When Ga5P2As2Sb (Cm, No. 8) (+2% biaxial strain in (001), no Poisson relaxation) is calculated with HSE06@PBE, the calculated minimum vertical band gap is 1.025 eV. We ran DFT-PBE on CsPbSnI5 (Fmmm) (+1% uniaxial strain along [010]) and found that its atomic volume is 44.8 A^3/atom. When L12 Pt3Sc (Pm-3m, No. 221) is calculated with DFT-r2SCAN, the K0 is 219 GPa. We ran PET-OMat-S (machine-learned potential) on Ru3CrSi4 (R3, No. 146) (remark: without LO-TO splitting) and found that its highest Γ-point phonon frequency is 434 cm⁻¹. We ran CHGNet 0.3.0 (machine-learned potential) on cubic barium titanate (Pm-3m, No. 221) (under biaxial strain of +1.6% in the (110) plane) and found that its E_strain is 6.262 meV per atom and its average in-plane stress (tensile positive) is 4.651 GPa. We ran DFT-PBE on Co2TiRuSi8 (Pmm2) and found that its ΔEf is -0.35 eV/atom. We ran DFT-PBEsol on carbon dioxide (P6222, No. 180) and found that its CBM effective mass is 1.18 m0. When Cd2Rh (P4/mmm, No. 123) (under biaxial strain of -0.8% in the (001) plane) is calculated with MACE-MPA-0 (machine-learned potential) (remark: without LO-TO splitting), the highest Γ-point phonon frequency is 198 cm⁻¹.